First-principles data

At the HSE06 level, near-interface O vacancy in Si4O5N2/Si(001) (distance to interface 1 = 2.8 Å, in a-Si4O5N2, Si coordination number 2) (remark: one site in one model; one charge is only metastable; includes a wider rearrangement of the stack; not converged with the cell's size; this method missed its lab check) shows an ε(+1/0) − E_VBM, a-Si4O5N2 of 1.56 eV and a (+1/0) charge transition level below the CBM of amorphous Si4O5N2 of 4.44 eV.